Simulation summary

- U<sub>2</sub>OSe<sub>2</sub> (No. 19): r2SCAN+rVV10 net spin moment 0.0 μ_B/atom
- lithium rhodium chloride LiRhCl<sub>4</sub> (No. 13): r2SCAN ΔH<sub>f</sub> -1.2 eV per atom
- GdPt2 (Imma): r2SCAN mass per unit volume 14.87 g/cm3, cohesive energy (E<sub>coh</sub>) 6.17 eV per atom, total density of states (TDOS) at E<sub>F</sub> 0.50 per eV per atom
- tantalum boride Ta<sub>2</sub>B (No. 87), NSP calculation: PBE mass per unit volume 15.02 g/cm3, cohesive energy (E<sub>coh</sub>) 8.05 eV per atom, total density of states (TDOS) at E<sub>F</sub> 0.49 per eV per atom [lab value: Ta2B (I4/mcm): density 15.16 g/cm³ (X-ray)]
- iridium palladium phosphide Ir<sub>3</sub>PdP (No. 139), (001) surface: r2SCAN surface energy per unit area 1.1 J m-2
- HfOS (No. 198): r2SCAN+rVV10 net spin moment 0.0 μ_B/atom
- potassium manganese bromide KMnBr<sub>3</sub> (No. 62): r2SCAN mass per unit volume 3.81 g/cm3, energy relative to the most stable decomposition products 16 meV atom⁻¹, cohesive energy (E<sub>coh</sub>) 3.15 eV per atom [lab value: density 3.87 g/cm³ (NH4CdCl3 type, powder, X-ray)]
- TcWMgO₆ (P4̄2₁m): r2SCAN+U average volume per atom 11 A^3/atom
- K3CuTe2O9 (Cmcm): r2SCAN calculated bandgap energy 0.0 eV
- Mn2CrOsO6 (R3): r2SCAN+U calculated direct band gap 1.05 eV
- lithium manganese iron oxide Li<sub>2</sub>MnFeO<sub>4</sub> (No. 2): r2SCAN+U mass per unit volume 4.37 g/cm3
- CsFeO2 (Ima2): r2SCAN+U+rVV10 ΔH<sub>f</sub> -1.8 eV per atom